Relaxed structures from a DFT study of interstitial O near the interface of amorphous Al2O3 on amorphous SiO2

They can include metastable forms and reference structures, such as a clean host or a free molecule. Learned potentials proposed many of the starting structures, and made any amorphous part.

A periodic cell (Al104O297Si70, charge +2), relaxed in HSE06:
471
Lattice="11 11 0 -11 11 0 0 0 24.3453" pbc="T T T"
Al 2.497 2.896 0.111
Al 2.385 8.44 0.052
Al -5.649 11.979 0.088
Al 2.381 19.313 0.073
O 2.882 6.364 0.217
Al 5.328 12.054 0.175
Al 2.472 13.951 0.218
O 2.87 17.309 0.229
Si -3.859 7.407 0.265
Si 7.124 7.462 0.271
O 1.047 1.925 0.369
Si -2.103 5.135 0.432
O -6.816 8.665 0.355
O 4.186 8.736 0.377
O 1.038 12.98 0.411
Si -2.103 16.189 0.418
O 2.372 10.329 0.546
O -6.92 13.145 0.466
O -8.65 10.221 0.618
O 4.033 13.195 0.6
Al 5.997 15.805 0.594
Al -5.002 15.869 0.578
Al 0.861 11.223 0.705
Al -10.119 11.187 0.773
Al -0.502 13.836 0.812
Al -0.473 2.79 0.874
O -1.563 12.546 1.105
O -3.358 4.343 1.164
O -4.934 6.535 1.179
O 6.063 6.585 1.195
O 9.432 12.545 1.243
O -3.353 15.384 1.161
Al -1.134 18.761 1.249
Al -1.139 7.737 1.276
O -2.897 8.283 1.28
O 8.108 8.327 1.281
Al -7.167 9.988 1.574
Al 3.798 10.077 1.581
O 2.651 3.668 1.738
O -1.447 6.014 1.661
O 1.904 8.047 1.722
O -5.871 11.172 1.705
O -1.463 17.033 1.683
O 1.854 18.916 1.732
O 5.124 11.232 1.786
Al 2.409 6.366 1.943
O 2.592 14.791 1.853
Al 2.372 17.224 1.973
Al -6.817 13.929 2.131
O -5.57 15.113 2.051
O 5.432 15.11 2.094
Al 4.13 14.006 2.244
O -0.045 3.53 2.421
O 0.584 10.835 2.449
O -0.107 14.601 2.362
O -10.332 10.866 2.542
Al -2.533 12.242 2.451
Al 8.494 12.307 2.627
O -0.463 19.569 2.599
O -0.445 8.468 2.651
Al 7.42 9.151 2.819
O -3.511 10.81 2.759
O 7.455 10.891 2.846
O 1.22 5.541 2.918
Al -5.576 6.762 2.902
Al 5.439 6.833 2.915
Al -3.571 9.06 2.86
Al 1.251 9.184 2.932
Al 1.297 20.17 2.875
Al -3.864 4.124 3.011
Al -0.657 5.125 2.991
O -5.182 8.436 2.987
O 5.83 8.509 2.97
O -3.933 13.251 3.035
Al -3.918 15.087 2.958
Al -0.693 16.151 3.042
O 1.174 16.562 3.122
Al 1.575 3.724 3.171
O 3.713 6.473 3.199
O -7.911 9.829 3.158
O 3.037 9.979 3.151
Al -5.082 11.837 3.215
O 7.065 13.295 3.184
O 3.684 17.397 3.21
Al 5.909 11.888 3.309
Al 1.418 14.71 3.325
O -6.579 12.97 3.585
O -2.228 4.365 3.693
O 4.384 13.013 3.683
Al 0.259 11.866 3.817
O -1.421 12.431 3.834
O -2.296 15.247 3.802
Al 0.352 0.893 3.925
O 1.664 2.049 3.919
O -4.65 5.604 3.914
O 1.582 13 3.918
O -4.636 16.618 3.907
O 9.623 12.351 4.002
O -2.568 8.375 4.105
O 8.418 8.588 4.129
O -1.035 17.388 4.224
O -0.786 6.208 4.345
Al -0.807 19.102 4.324
O 2.882 4.114 4.383
Al -0.746 7.941 4.394
O 2.751 15.045 4.517
O 0.989 8.593 4.606
Al -7.134 10.286 4.648
O 0.991 19.544 4.553
Al 3.804 10.308 4.675
O -5.457 10.841 4.661
Al 3.044 5.804 4.792
O 5.496 10.946 4.848
Al 3.002 16.753 4.794
Al -7.821 13.354 4.941
Al 3.086 13.301 4.974
Al -1.651 13.718 5.036
O -0.149 14.678 5.124
Al -1.857 5.157 5.342
O 0.148 10.933 5.349
Al -1.509 2.371 5.43
O -0.09 3.346 5.444
Al -1.906 16.368 5.358
O 3.516 8.794 5.456
O -10.771 10.938 5.493
O -7.418 8.816 5.606
O -8.005 11.529 5.556
O 2.93 11.551 5.601
Al -4.764 5.957 5.717
Al -4.774 16.985 5.695
Al -3.023 8.174 5.818
Al 7.859 8.282 5.783
O 4.416 16.69 5.821
O 6.102 7.817 5.896
O -2.709 3.513 5.989
O 4.385 6.038 5.982
O -3.033 6.314 5.958
O 1.92 6.527 6.024
O -3.009 10.082 6.035
Al 1.911 19.335 6.009
Al 1.909 8.323 6.109
O -3.043 17.484 6.071
O -4.851 7.739 6.184
O -1.175 8.152 6.2
Al -1.432 10.829 6.25
Al -4.493 11.059 6.179
O -2.44 14.848 6.227
O -1.193 19.465 6.203
O 7.855 10.069 6.326
O 2.095 17.609 6.259
Al 6.262 10.772 6.442
Al 9.659 10.458 6.468
Al 1.473 11.155 6.507
O -1.455 12.581 6.471
O -4.295 12.703 6.506
Al -9.377 11.17 6.574
O -7.503 13.971 6.609
O -0.665 16.708 6.636
Al 4.533 8.033 6.65
O -0.785 5.419 6.78
Al -6.221 8.572 6.849
O 9.439 12.26 6.783
O 3.464 13.92 6.751
O -4.919 15.524 6.789
Al -0.27 15.043 6.863
Al 0.164 4.016 7.013
O 6.129 15.548 6.965
Al -3.806 14.201 7.126
Al 4.386 15.433 7.096
O -5.385 10.047 7.263
O 6.354 12.55 7.289
Al 7.234 14.258 7.293
Al -6.595 15.392 7.334
O -9.276 9.545 7.368
O 5.319 9.636 7.384
O 1.625 9.66 7.36
O 1.331 15.253 7.53
Al -1.06 6.942 7.616
O 1.122 12.508 7.555
Al -1.14 18.041 7.63
O 1.317 1.457 7.71
O 1.689 4.36 7.719
Al 2.144 6.151 7.832
O 3.148 7.884 7.826
Al 1.823 16.859 7.935
O -1.062 10.734 7.985
Al 2.187 13.827 8.048
O 10.051 10.523 8.216
Al -0.586 12.463 8.215
Al -0.425 1.336 8.339
Al 2.57 2.828 8.267
O -0.899 14.217 8.344
O -0.684 3.139 8.356
O 3.554 16.278 8.441
O 3.7 5.557 8.544
O 0.564 6.96 8.464
O -2.169 8.184 8.492
O -6.971 8.661 8.485
O 5.527 12.605 8.505
O 0.496 18.025 8.485
O -2.292 19.173 8.544
O 5.142 13.928 8.713
O -2.17 16.737 8.733
O -6.573 14.221 8.822
O -2.127 5.8 8.851
O -3.647 14.391 8.937
O -3.306 3.425 9.001
Al 5.756 9.249 9.047
Al 2.552 9.29 8.956
Al -8.501 9.4 9.01
Al -5.244 9.596 8.994
Al -2.037 9.805 9.094
Al 8.821 9.781 9.202
Al -1.702 4.172 9.329
O -3.661 10.397 9.319
O 7.085 10.402 9.352
Al -2.026 15.093 9.351
Al -3.167 17.945 9.436
Al -3.115 7.102 9.467
O 6.205 7.625 9.532
O -4.711 7.923 9.643
O 4.236 9.595 9.717
O -5.918 11.039 9.769
O 2.033 13.794 9.809
O 2.262 10.854 9.934
Al -5.2 14.533 9.855
O 1.947 2.749 9.961
O -8.504 10.85 9.991
O -0.201 12.177 10.044
Al 6.27 14.731 9.97
O 1.762 16.52 10.121
O -0.078 0.956 10.17
O 1.741 5.478 10.345
Al 0.71 6.919 10.253
Al 3.718 16.382 10.267
Al 0.687 17.957 10.26
O 1.943 19.244 10.331
Al 3.634 5.339 10.354
O 1.944 8.219 10.372
O 5.575 16.247 10.368
Al 6.79 11.743 10.544
O -5.489 16.122 10.541
Al -4.311 11.593 10.567
O -1.342 9.914 10.661
Al 1.553 12.289 10.688
O 9.398 9.855 10.81
Al -9.342 12.238 10.829
O 8.415 12.237 10.781
O -1.017 4.139 10.928
O -2.693 12.199 10.929
O -1.257 15.162 10.898
Al 3.718 10.54 11.118
Si -1.289 11.445 11.095
O -5.048 13.335 11.148
O 6.018 13.377 11.064
O -3.204 17.66 11.149
O 4.047 17.917 11.127
O -3.221 6.705 11.173
O 4.014 6.905 11.209
Al -5.086 7.017 11.231
O -0.701 7.22 11.179
Al -6.933 10.812 11.17
Si 9.727 11.372 11.169
Al 1.519 14.983 11.221
O -0.689 18.265 11.192
Al 1.43 3.935 11.332
Al 5.862 6.78 11.257
O 5.637 10.926 11.644
O 3.349 15.158 11.625
Si 2.952 19.011 11.663
O 3.263 4.107 11.763
Si 2.872 7.948 11.755
O -7.297 9.332 11.97
O -5.162 10.877 11.995
O 3.044 11.961 11.965
O -3.347 3.919 12.066
O -7.884 11.97 12.107
O 0.958 13.42 12.071
O 0.926 2.286 12.203
Si -1.931 7.039 12.18
Si -1.932 18.021 12.169
O 3.431 9.31 12.297
O -3.433 14.967 12.303
Si -1.743 4.245 12.379
Si -1.85 15.252 12.399
O -0.685 11.602 12.586
Si -4.575 13.922 12.648
Si 6.503 13.923 12.58
O 0.952 15.972 12.554
O 10.172 11.543 12.7
O 0.838 4.779 12.772
O 1.883 7.199 12.756
O 6.025 7.631 12.767
O -4.958 7.759 12.812
O 2.016 18.359 12.775
O -1.76 5.693 13.059
O -1.704 16.706 13.063
O -2.399 8.217 13.166
Si -0.163 12.994 13.231
Si 3.741 14.999 13.237
O -2.425 19.186 13.154
Si -0.227 1.927 13.319
Si 5.999 11.166 13.268
O 6.88 12.554 13.33
O 5.359 14.822 13.267
O -1.342 3.075 13.377
Si 3.673 3.969 13.354
O -1.252 14.139 13.361
O -5.723 14.803 13.364
Si -4.89 11.213 13.557
Si 3.203 12.069 13.596
O -4.136 12.661 13.561
Si 1.671 16.963 13.569
Si 1.588 5.871 13.655
Si 7.06 8.338 13.759
Si -3.891 8.389 13.842
O 6.824 9.955 13.839
Si -7.754 12.058 13.752
O 3.129 13.661 13.902
O 4.639 11.483 14.026
O 3.123 16.285 13.991
O 3.049 5.253 14.116
O -7.906 13.633 14.072
O -4.073 9.989 14.165
O -6.338 11.455 14.226
O 2.145 11.186 14.404
O -8.873 11.164 14.475
O 0.659 6.366 14.845
O 0.217 12.738 14.762
O 0.717 17.356 14.776
O 0.13 1.681 14.853
O -3.941 7.687 15.288
O 6.976 7.782 15.257
Si -9.941 11.605 15.617
Si 1.088 11.632 15.552
O 0.249 10.403 16.123
Si -0.004 17.505 16.206
O 0.244 21.356 16.17
Si -0.029 6.526 16.276
O -1.191 16.426 16.431
O -0.632 18.981 16.41
O -1.223 5.455 16.498
O -0.642 8.014 16.451
O 1.876 12.346 16.738
O -9.181 12.323 16.814
Si -4.142 7.826 16.886
Si 6.839 7.848 16.863
O -5.617 7.27 17.244
Si -0.308 9.377 17.248
O 5.395 7.255 17.275
O -3.924 9.406 17.312
O 7.061 9.422 17.307
O 1.145 17.279 17.297
Si -0.318 20.315 17.268
O 1.121 6.281 17.364
O -3.187 17.739 17.517
O -3.22 6.726 17.626
O -2.889 12.192 17.567
O 8.155 12.178 17.618
O 1.671 3.73 17.717
O 1.684 14.743 17.663
Si -2.169 16.514 17.734
Si -2.175 5.519 17.816
O -7.81 8.286 17.932
O 3.174 8.253 17.904
O -2.837 15.018 17.912
O -2.814 4.009 17.982
O 9.422 9.941 18.034
O -1.565 10.012 18.009
Si 1.846 2.2 18.148
Si -3.055 10.598 18.058
Si 7.952 10.579 18.082
Si 1.875 13.212 18.081
Si 1.848 5.216 18.313
O 3.412 5.646 18.319
Si -6.793 7.078 18.301
Si 4.203 7.072 18.317
Si 1.851 16.224 18.269
O 3.412 16.656 18.281
O 0.721 9.045 18.43
O 0.704 19.965 18.452
Si -3.022 13.526 18.552
Si 8.013 13.511 18.608
O 3.296 13.018 18.831
O -7.722 12.986 18.869
O -1.261 6.052 19.048
Si -8.801 8.965 19.001
Si 2.219 8.998 18.96
O -1.273 17.038 18.984
O 2.713 10.503 19.124
O 0.741 12.655 19.116
O 0.735 1.652 19.217
O -8.369 10.478 19.246
O -4.501 13.295 19.204
O 6.53 13.281 19.246
O -3.722 10.785 19.534
O 7.274 10.756 19.554
O 1.094 16.226 19.709
O 1.105 5.206 19.759
O -1.966 13.436 19.802
O -1.939 2.416 19.861
O -6.29 7.22 19.85
O 4.699 7.269 19.862
Si -7.682 11.755 19.922
Si 3.332 11.774 19.869
Si -4.68 11.962 20.13
O -6.173 11.394 20.218
O 4.827 11.426 20.239
Si 6.335 11.943 20.159
Si -0.334 5.711 20.333
Si -0.353 16.718 20.279
O 2.344 8.18 20.355
O 2.337 19.093 20.361
Si 0.769 12.348 20.724
Si 0.787 1.358 20.827
O -1.29 4.678 21.117
Si -7.337 7.483 21.063
Si 3.658 7.559 21.077
O 2.341 12.139 21.118
O -1.291 15.677 21.075
Si -1.411 3.106 21.242
O -0.118 11.094 21.19
O -8.629 12.168 21.196
Si -1.415 14.101 21.185
O -0.064 0.101 21.357
O -0.047 17.819 21.389
O 0.007 6.788 21.451
O 0.095 13.593 21.49
O 0.095 2.603 21.577
O -4.388 12.363 21.639
O 6.643 12.306 21.672
O 3.354 6.24 21.943
O 3.36 17.168 21.938
O -6.681 8.574 22.052
O 4.325 8.655 22.064
O -1.072 8.939 22.115
O -1.098 19.949 22.176
O -2.379 13.753 22.428
O -2.408 2.781 22.464
Si -0.923 10.493 22.474
Si 0.02 7.863 22.638
Si 10.078 10.485 22.6
Si -0.012 18.832 22.63
O -2.384 11.14 22.686
O 8.642 11.183 22.816
Si -3.283 12.466 22.794
Si 7.706 12.489 22.85
O 1.526 8.362 22.935
O 1.497 19.298 22.961
O 2.494 4.089 23.254
Si 3.419 5.393 23.312
Si -5.95 9.115 23.346
O 2.475 15.058 23.288
Si 3.423 16.344 23.317
Si 5.044 9.195 23.37
O -5.913 10.686 23.359
O 5.078 10.767 23.429
O -4.521 8.367 23.539
O 6.473 8.44 23.557
O -6.045 15.95 23.605
O 4.949 15.888 23.621
O -2.991 6.216 23.901
O -0.156 10.581 23.87
O -3.029 17.257 23.906
O -0.199 21.477 24.028
O -0.495 7.391 24.096
O -0.542 18.302 24.071
O -4.106 12.679 24.169
O 6.853 12.765 24.196
O -1.021 15.202 24.201
O -1 4.148 24.253

A periodic cell (Al104O297Si70, charge +1, net moment 1 μB), relaxed in HSE06:
471
Lattice="11 11 0 -11 11 0 0 0 24.3453" pbc="T T T"
Al 2.374 8.412 0.045
Al 2.493 2.887 0.128
Al -5.646 11.98 0.107
Al 2.386 19.35 0.067
O 2.866 6.333 0.201
Al 5.374 12.011 0.16
Al 2.507 13.908 0.183
O 2.896 17.311 0.241
Si -3.883 7.389 0.289
Si 7.134 7.421 0.252
O 1.043 1.925 0.384
O -6.816 8.687 0.354
O 4.176 8.707 0.369
O 1.051 12.957 0.381
Si -2.105 16.153 0.395
Si -2.101 5.128 0.453
O -6.934 13.13 0.489
O 4.08 13.156 0.548
O -8.646 10.249 0.611
O 2.361 10.296 0.558
Al -5.008 15.817 0.557
Al 6.009 15.8 0.627
Al 0.858 11.214 0.723
Al -10.137 11.185 0.779
Al -0.489 13.804 0.831
Al -0.477 2.788 0.877
O -3.358 15.348 1.114
O -3.344 4.337 1.2
O -4.942 6.523 1.224
O 6.072 6.537 1.165
O -1.557 12.524 1.154
O 9.466 12.512 1.248
Al -1.135 18.747 1.237
Al -1.158 7.744 1.252
O -2.918 8.274 1.29
O 8.108 8.303 1.257
Al -7.181 9.999 1.591
Al 3.813 10.057 1.568
O -1.455 17.022 1.636
O -1.419 6.015 1.664
O 1.849 7.991 1.694
O -5.865 11.164 1.717
O 1.889 18.949 1.729
O 2.635 3.671 1.755
O 5.146 11.204 1.772
O 2.645 14.696 1.82
Al 2.39 6.319 1.93
O -5.564 15.073 2.034
Al 2.402 17.27 1.982
O 5.444 15.089 2.118
Al -6.831 13.921 2.156
Al 4.179 13.932 2.214
O -0.056 3.555 2.411
O -0.087 14.54 2.383
O -10.364 10.824 2.537
O 0.595 10.847 2.469
Al -2.512 12.239 2.521
O -0.486 8.512 2.617
Al 8.512 12.271 2.625
O -0.453 19.503 2.611
Al 7.428 9.1 2.828
O -3.515 10.808 2.776
O 7.494 10.842 2.833
Al 5.44 6.778 2.889
O 5.838 8.449 2.946
Al -3.591 9.064 2.862
Al 1.245 9.184 2.876
Al 1.284 20.147 2.901
Al -3.853 4.094 3.042
Al -0.663 5.135 3.028
O 1.243 5.529 3.01
Al -5.562 6.74 2.965
O -5.189 8.422 3.017
Al -3.885 15.079 2.95
Al -0.696 16.127 2.983
O 1.181 16.516 2.995
O 3.034 9.921 3.124
O -3.926 13.242 3.07
Al 1.544 3.671 3.197
O 3.705 6.432 3.158
O -7.92 9.837 3.175
Al -5.081 11.829 3.24
O 7.085 13.263 3.151
Al 1.49 14.681 3.231
Al 5.937 11.845 3.32
O 3.691 17.39 3.259
O -6.589 12.948 3.6
O -2.217 4.362 3.729
O 4.402 12.977 3.675
O -2.269 15.354 3.676
Al 0.329 0.839 3.934
O 1.643 1.986 3.91
Al 0.289 11.85 3.875
O -1.416 12.356 3.915
O 1.616 12.984 3.901
O -4.668 16.568 3.887
O -4.627 5.576 3.97
O 9.629 12.368 4.008
O -2.601 8.379 4.116
O 8.424 8.46 4.104
O -0.827 6.264 4.346
O -0.89 17.278 4.282
Al -0.791 18.999 4.342
O 2.843 4.035 4.399
Al -0.789 7.992 4.354
O 0.969 8.586 4.537
O 2.729 15.04 4.509
Al 3.82 10.294 4.635
O 1.004 19.492 4.559
Al 2.991 5.745 4.718
Al -7.135 10.252 4.677
O -5.458 10.822 4.684
O 5.509 10.806 4.736
Al 3.046 16.719 4.86
Al -7.84 13.294 4.956
Al 3.107 13.292 4.979
Al -1.619 13.413 5.313
O -0.18 14.404 5.328
Al -1.901 16.212 5.313
Al -1.512 2.42 5.426
O -0.06 3.385 5.436
Al -1.841 5.185 5.388
O 3.532 8.772 5.441
O 0.198 10.895 5.417
O -10.775 10.873 5.481
O -7.437 8.78 5.625
O -8.021 11.496 5.577
O 2.952 11.524 5.583
Al -4.79 16.908 5.681
Al -4.744 5.886 5.796
Al -3.102 8.183 5.82
Al 7.875 8.197 5.774
O 4.343 5.787 5.869
O 4.439 16.611 5.883
O -2.996 6.363 6.033
O 1.931 6.557 6.001
O 6.091 7.707 5.966
Al 1.903 8.326 5.986
O -3.04 17.38 5.979
Al 1.89 19.294 6.035
O -2.578 3.635 6.098
O -3.057 10.014 6.118
O -2.614 14.665 6.066
O -4.896 7.682 6.195
O -1.161 8.342 6.2
Al -4.515 11.017 6.231
O -1.172 19.345 6.199
O 7.894 9.983 6.258
Al 6.366 10.912 6.344
O 2.111 17.571 6.306
Al -1.346 10.451 6.389
Al 9.639 10.463 6.465
Al 1.539 11.136 6.55
Al -9.408 11.146 6.587
O -1.556 12.264 6.648
O -4.451 12.647 6.638
O 6.626 12.563 6.604
O -7.487 13.909 6.646
Al 4.619 8.237 6.684
O -0.734 16.563 6.679
O -0.682 5.517 6.758
O 9.529 12.281 6.759
O 3.46 13.883 6.75
Al -6.261 8.508 6.882
O -4.925 15.535 6.888
Al 0.117 4.024 7.034
Al -0.15 14.986 6.956
O 6.158 15.47 7.008
Al -3.879 14.152 7.136
Al 4.347 4.452 7.18
Al 7.196 14.054 7.191
Al 4.427 15.338 7.173
O 1.757 9.581 7.341
O 5.378 9.738 7.321
O -5.428 9.985 7.275
O -9.296 9.525 7.38
Al -1.101 6.96 7.646
O 1.147 12.459 7.62
O 1.41 15.215 7.634
Al -1.138 17.986 7.604
O 1.301 1.464 7.703
O 1.697 4.372 7.688
Al 2.013 6.149 7.772
O 3.307 7.824 7.887
Al 1.888 16.831 8.026
O -0.917 10.531 8.124
Al 2.271 13.759 8.126
O 10.04 10.522 8.207
Al -0.456 1.348 8.335
Al 2.529 2.835 8.254
Al -0.588 12.339 8.257
O -0.949 14.127 8.314
O -0.698 3.173 8.399
O 3.68 5.788 8.457
O 0.555 7.005 8.465
O -2.199 8.159 8.522
O -7.008 8.625 8.516
O 3.618 16.275 8.488
O 0.489 17.978 8.476
O -2.258 19.165 8.538
O -2.227 16.709 8.73
O -2.151 5.767 8.824
O -3.682 14.367 8.94
O -6.742 14.574 8.894
Al 2.588 9.336 9.01
Al -8.53 9.389 9.021
Al 5.793 9.362 9.002
Al -5.258 9.581 9.004
O 4.854 13.906 8.999
O 7.575 14.374 8.958
O 5.351 12.525 9.093
Al -2.052 9.755 9.198
Al 8.799 9.794 9.208
O -3.674 10.405 9.307
O 7.111 10.452 9.324
Al -2.042 15.061 9.328
Al -1.846 4.112 9.356
Al -3.191 17.968 9.394
Al -3.149 7.046 9.47
O 6.199 7.702 9.483
O -4.717 7.923 9.656
O 4.259 9.626 9.693
O -5.946 11.056 9.733
Al -5.213 14.636 9.832
O 2.27 10.894 9.918
O 1.968 13.794 9.868
Al 6.13 14.748 9.901
O 1.946 2.737 9.955
O -8.536 10.855 9.984
O -0.23 12.137 10.104
O 1.781 16.54 10.105
O -0.127 1.003 10.164
Al 3.671 5.373 10.34
O 1.786 5.473 10.286
Al 0.744 6.929 10.253
Al 6.627 12.001 10.341
Al 3.743 16.384 10.315
Al 0.667 17.956 10.253
O 1.917 19.247 10.343
O 1.959 8.243 10.36
O 5.609 16.315 10.411
Al -4.341 11.631 10.516
O -5.464 16.227 10.499
Al 1.527 12.287 10.739
O 8.328 12.302 10.692
O -1.462 9.929 10.798
O 9.383 9.914 10.816
Al -9.398 12.231 10.816
O -2.737 12.259 10.895
O -1.23 15.174 10.862
O -1.276 4.153 10.993
O -0.675 7.3 11.124
Al 3.801 10.658 11.073
Al -6.957 10.834 11.146
Si 9.617 11.458 11.137
O -5.115 13.393 11.096
O -3.222 17.749 11.119
O -3.187 6.734 11.193
O 4.016 6.95 11.189
Al 5.866 6.896 11.213
Si -1.36 11.477 11.154
O 6.142 13.646 11.24
Al 1.493 14.993 11.227
O 4.036 17.933 11.166
O -0.696 18.306 11.187
Al 1.521 3.925 11.328
Al -5.082 7.021 11.255
O 5.612 11.111 11.601
O 3.326 4.132 11.741
Si 2.903 8.022 11.742
O 3.311 15.193 11.682
Si 2.936 19.029 11.672
O -7.312 9.358 11.953
O -5.175 10.918 11.957
O 2.979 11.989 11.967
O -7.894 11.992 12.09
O 0.905 13.445 12.114
Si -1.956 18.087 12.146
O 0.935 2.308 12.197
Si -1.882 7.123 12.161
O 3.469 9.393 12.237
O -3.428 14.985 12.183
Si -1.851 15.299 12.354
Si -1.763 4.358 12.526
O 0.887 16.043 12.5
O -3.366 4.157 12.64
Si -4.569 13.958 12.583
O 0.918 4.843 12.699
O 6.008 7.713 12.74
O -0.799 11.671 12.654
O 10.049 11.68 12.67
O 1.921 7.274 12.758
O -4.949 7.811 12.806
Si 6.484 14.084 12.774
O 2.003 18.404 12.801
O -1.761 16.753 13.02
O -1.578 5.849 13.091
O -2.384 8.3 13.139
O -2.436 19.242 13.147
Si 5.985 11.28 13.226
Si -0.233 1.981 13.318
Si 3.716 4.008 13.342
Si -0.218 13.051 13.269
Si 3.66 15.022 13.306
O -1.285 14.224 13.38
O -5.68 14.844 13.355
O 5.257 14.901 13.44
O -1.189 3.236 13.5
Si -4.877 11.26 13.513
O -4.113 12.701 13.49
O 6.821 12.661 13.461
Si 1.634 5.921 13.623
Si 3.158 12.081 13.594
Si 1.593 17.006 13.553
Si 7.043 8.433 13.723
Si -7.738 12.094 13.729
Si -3.872 8.445 13.818
O 6.81 10.044 13.767
O 3.044 13.664 13.93
O 4.595 11.492 13.993
O -7.886 13.674 14.045
O 3.095 5.301 14.087
O -4.063 10.045 14.138
O 2.989 16.289 14.052
O -6.31 11.52 14.201
O 2.089 11.2 14.399
O -8.822 11.177 14.475
O 0.598 17.415 14.724
O 0.136 1.621 14.831
O 0.709 6.37 14.835
O 0.171 12.785 14.799
O 6.948 7.873 15.227
O -3.929 7.741 15.267
Si -9.911 11.589 15.605
Si 1.047 11.658 15.552
O 0.206 10.426 16.114
Si -0.017 6.539 16.247
Si -0.048 17.524 16.187
O 0.322 21.319 16.182
O -0.635 8.025 16.423
O -1.216 16.43 16.433
O -0.677 18.992 16.445
O -1.214 5.47 16.47
Si 6.832 7.893 16.832
O -9.177 12.348 16.796
O 1.843 12.335 16.756
Si -4.144 7.854 16.861
O -5.616 7.294 17.229
Si -0.32 9.384 17.233
O 1.147 17.281 17.226
O 5.384 7.315 17.258
O -3.938 9.432 17.301
O 7.084 9.454 17.306
Si -0.306 20.321 17.283
O 1.117 6.307 17.357
O -3.216 17.755 17.474
O -3.216 6.751 17.591
O -2.887 12.207 17.565
O 8.152 12.212 17.602
O 1.698 14.752 17.642
O 1.703 3.759 17.699
Si -2.196 16.539 17.728
Si -2.174 5.541 17.781
O -7.804 8.316 17.939
O 3.179 8.314 17.915
O -2.857 15.041 17.925
O -2.82 4.036 17.958
O -1.578 10.005 18.007
O 9.449 10.003 18.028
Si -3.059 10.611 18.05
Si 1.863 2.226 18.126
Si 7.967 10.615 18.072
Si 1.872 13.225 18.081
Si 1.845 16.245 18.224
Si 1.853 5.246 18.299
O 3.411 5.693 18.301
Si -6.79 7.099 18.29
Si 4.202 7.12 18.307
O 3.404 16.684 18.256
O 0.713 9.058 18.415
O 0.696 19.939 18.477
Si -3.029 13.541 18.552
Si 8.01 13.541 18.59
O -7.706 12.989 18.841
O 3.3 13.017 18.812
O -1.266 6.067 19.02
Si -8.804 8.971 19.015
Si 2.199 9.016 18.979
O -1.302 17.089 18.972
O 0.746 12.705 19.145
O 0.748 1.697 19.2
O 2.661 10.52 19.215
O -4.507 13.3 19.201
O 6.531 13.309 19.241
O -8.401 10.494 19.258
O -3.718 10.792 19.529
O 7.289 10.788 19.544
O 1.101 5.223 19.741
O 1.072 16.257 19.655
O -1.935 2.444 19.838
O -6.281 7.22 19.841
O -1.971 13.447 19.798
O 4.697 7.286 19.857
Si -7.681 11.769 19.906
Si 3.331 11.805 19.887
Si -4.685 11.962 20.121
Si 6.338 11.967 20.148
O -6.176 11.386 20.193
O 4.831 11.44 20.219
Si -0.343 5.731 20.307
O 2.323 8.151 20.346
Si -0.363 16.749 20.252
O 2.355 19.093 20.367
Si 0.802 1.393 20.808
Si 0.785 12.399 20.753
O -1.303 15.704 21.039
O -1.293 4.699 21.099
Si -7.316 7.485 21.067
Si 3.642 7.541 21.068
O 2.367 12.232 21.14
Si -1.41 3.126 21.223
O -0.054 11.118 21.232
O -8.613 12.214 21.18
Si -1.437 14.132 21.178
O -0.034 0.121 21.32
O -0.02 6.821 21.415
O -0.025 17.819 21.381
O 0.065 13.62 21.515
O 0.094 2.624 21.564
O -4.399 12.354 21.632
O 6.635 12.322 21.665
O 3.345 6.212 21.924
O -6.66 8.589 22.043
O 3.395 17.173 21.951
O 4.294 8.634 22.067
O -1.08 8.977 22.096
O -1.059 19.963 22.125
O -2.409 2.793 22.44
O -2.436 13.817 22.403
Si -0.906 10.521 22.488
Si -0.008 7.878 22.617
Si 10.107 10.497 22.558
Si 0.015 18.849 22.611
O -2.348 11.213 22.678
O 8.666 11.191 22.754
Si -3.298 12.504 22.784
Si 7.723 12.489 22.824
O 1.503 8.348 22.933
O 1.528 19.309 22.941
O 2.486 4.061 23.25
Si 3.412 5.365 23.296
O 2.508 15.054 23.284
Si 3.45 16.346 23.334
Si -5.941 9.121 23.35
Si 5.044 9.153 23.364
O -5.88 10.691 23.362
O 5.105 10.725 23.418
O -4.53 8.343 23.55
O 6.463 8.384 23.533
O -6.053 15.92 23.584
O 4.977 15.889 23.641
O -3.014 6.196 23.929
O -0.171 10.554 23.904
O -2.999 17.239 23.873
O -0.181 21.491 23.989
O -0.551 7.389 24.059
O -0.515 18.346 24.055
O -1.012 4.137 24.25
O -4.121 12.71 24.156
O 6.897 12.729 24.189
O -1.006 15.165 24.207
